Calculated properties

Formula, Symmetry, Case, Theory, Remark, Surface energy γ [J/m^2]
(10-14)-oriented Zn2NiTi3O9 surface, P-3, -, r²SCAN, -, 0.97
(110)-oriented NH4WO3 surface, P-4m2, -, r²SCAN, perhaps lowered by a distortion, 0.67
(101)-oriented PbHfS3 surface, Pnma, -, r2SCAN+rVV10, -, 0.69
(101)-oriented KGeNbO5 surface, P-1, -, r2SCAN+rVV10, -, 0.99
(102)-oriented Ti2MoCu surface, P4/mmm, -, r²SCAN, -, 2.16
(110)-oriented Hg2WO4 surface, P2_1/c, -, r²SCAN, perhaps lowered by a distortion, 0.28
(01-2)-oriented Lu4Zr3O12 surface, P-1, -, r²SCAN, -, 1.07
LiLa2Mg3, R-3m, (10-14) surface, r²SCAN, -, 0.86
(102)-oriented CsSnBi surface, Pnma, -, r²SCAN, -, 0.14
(101)-oriented Al4Si3O12 surface, I4_122, -, r²SCAN, -, 1.33
(111)-oriented LiSr6Mg23 surface, Fm-3m, -, r²SCAN, -, 0.66
(0001)-oriented Sr4Ta2O9 surface, P-3c1, -, r²SCAN, -, 0.61
(001)-oriented BeSiN2 surface, P-4m2, -, r2SCAN+rVV10, -, 3.14
(301)-oriented Sc7Ti2TaN10 surface, P2/m, -, r²SCAN, -, 1.40
Cs3BiTe3, C2/c, (102) surface, r2SCAN+rVV10, -, 0.19
(0001)-oriented Re3H surface, P-3m1, -, r²SCAN, -, 1.83
(10-11)-oriented MoTe3O9 surface, P31c, -, GGA-PBEsol, -, 0.44
(01-12)-oriented MgBe3B2N2 surface, R3m, -, r²SCAN, -, 1.86
(100)-oriented Bi3Pt3O11 surface, Pn-3, -, r²SCAN, -, 1.21
Ba2CdTaO6, Fm-3m, (331) surface, r2SCAN+rVV10, -, 1.13
CoSbSe, Pbca, "(001) surface, no spin", r²SCAN, -, 0.70
PbHfO3, R3c, (01-12) surface, r²SCAN, -, 1.11
(310)-oriented V2Mn5Co2Al3 surface, Immm, -, r²SCAN, -, 2.16
(010)-oriented WAlB MAB phase surface, -, -, GGA-PBEsol, -, 2.11